Calculations on the (112) surface of Li2MnGaN4 in I-4 (no spin) with r²SCAN yield a specific surface energy of 1.08 J/m².
With r²SCAN, we obtain for the (100) surface of Cr3CoNiSiC in F-43m a specific surface energy of 2.72 J/m².
Calculations on the (10-13) surface plane of BFeRe2 in P6_3/mmc with r²SCAN yield a specific surface energy of 2.11 J/m².
With r2SCAN+rVV10, we obtain for the (11-2) surface plane of Bi2FeMoO7 in Cc (remark: may be polar) a specific surface energy of 0.80 J/m².
With GGA-PBEsol, we obtain for the (100) surface plane of BOTi3 in Pnma a specific surface energy of 2.65 J/m².
With r²SCAN, we obtain for the (100) surface of Cs2AuBi in P42/m (remark: perhaps lowered by a distortion) a specific surface energy of 0.25 J/m².
Calculations on the (211) surface plane of Mn3Nb12Ru in Pm-3m with r²SCAN yield a specific surface energy of 2.52 J/m².
Calculations on the (111) surface of Li6Ta3Cl13 in Fm-3m with r²SCAN yield a specific surface energy of 0.15 J/m².
Calculations on the (114) surface plane of Cu2Mn4NPd2 in I4/mmm with r²SCAN yield a specific surface energy of 1.64 J/m².
Calculations on the (010) surface plane of BaLi2Sn in Pmmn with r²SCAN yield a specific surface energy of 0.53 J/m².
With r²SCAN, we obtain for the (110) surface plane of Heusler Au2InSc a specific surface energy of 1.06 J/m².
With r²SCAN, we obtain for the (110) surface plane of orthorhombic CaCl2 in Pnnm a specific surface energy of 0.27 J/m².